Task: estimate the DFT (PBEsol) result for FeRu in P63/mmc.
Answer: average volume per atom 12 A^3/atom